{"formula": "hexagonal GST-147", "case": "+2.4% biaxial strain in (0001), no Poisson relaxation", "xc": "rev-vdW-DF2", "strain energy per atom [meV per atom]": 10.43, "average in-plane stress (tensile positive) [GPa]": 2.096}